First-principles data

InGaZnO₄ (amorphous), O atom (bonded to 1 In and 2 Ga; 2.94 Å from the defect) at interstitial H (charge +1; as a hydroxyl; nearest metals Ga at 2.3 Å, In at 2.7 Å, In at 2.8 Å, Ga at 2.8 Å and In at 3.0 Å)
functional: HSE06 on r2SCAN geometries
remark: such values missed their lab check; a learned potential made the glass
C_Q(¹⁷O): 6.00 MHz